Simulation summary

formula & space group & case & method & remark & result \\
\hline
zircon-type ScAsO4 & I4_1/amd, tetragonal & neutral H interstitial (H_i), 36-atom host supercell & WC & - & M_tot per cell 1 Bohr magnetons; largest atomic spin magnetic moment 0.334 Bohr magnetons \\
Ba2SrSeO6 & Fm-3m & (110) surface, 5.9 Å film & DFT-PBEsol & - & surface energy γ 1.00 J/m2 \\
Br6 Ir1 Na1 Rb2 (10-10) & P-3m1, trigonal & 12.7 Å thin film & DFT-PBEsol & - & calculated VBM–CBM gap 1.79 eV \\
Co2PtPdSi2 & P4mm & - & PET-OMat-S (machine-learned potential) & - & ΔHf -0.55 eV/atom \\
Fe5 Ir4 (110) & I4/mmm, tetragonal & 11.0 Å thin film & DFT-PBEsol & - & magnetization M 1.27 Bohr magnetons per atom \\
Ga1 Hg1 I1 Te1 & - & Ge substitutional on Ga (Ge_Ga) in a sheet, sublattice concentration 1/9 & DFT-PBEsol & doubtful & E_vac − EF 4.30 eV \\
Al3 Co1 & P-1, triclinic & neutral Al vacancy (V_Al) (site 5 of 7), 32-atom host supercell & DFT-r2SCAN & doubtful: a label or description may not fit the structure that was computed & mean outward relaxation of the nearest neighbours around the defect 0.167 angstrom \\
AuCrTe2 & R-3m & (10-10) surface, 3.4 Å film & DFT-r2SCAN & - & E_vac − EF 5.21 eV \\
Rh2O3(II) & - & (100) surface plane, 10.8 Å thin film & DFT-HSE06 & - & mean nearest-neighbour (NN) spacing 1.977 angstrom; slab thickness d between the centres of the outermost atoms 9.320 angstrom; closest atom–atom distance 1.952 angstrom \\
In1 La1 Ni1 (10-10) & P-62m, hexagonal & 19.2 Å thin film & DFT-HSE06 & - & E_vac − EF 2.71 eV \\
Ni3 Rh1 (100) & I4/mmm, tetragonal & 5.3 Å thin film & DFT-r2SCAN & doubtful: it includes the strain energy of another functional's geometry & surface energy γ 2.48 J/m2 \\
Ba2 Mg1 Sr8 (110) & C2/m, monoclinic & 18.2 Å thin film & HSEsol & - & E_vac − EF 2.40 eV \\
Ru3 V1 (111) & Pm-3m, cubic & 10.8 Å thin film & DFT-r2SCAN & - & surface energy γ 2.40 J/m2 \\
As1 Li1 Rb2 & Cmcm, orthorhombic & - & DFT-PBEsol & - & bulk modulus B 16 GPa \\
Pd13 Sn2 (001) & P-1, triclinic & 15.4 Å thin film & DFT-r2SCAN & - & surface energy γ 1.67 J/m2 \\
TaWN2 & P3m1 & (11-20) surface, 7.5 Å film & HSE03 & - & ionization potential (IP) 3.81 eV \\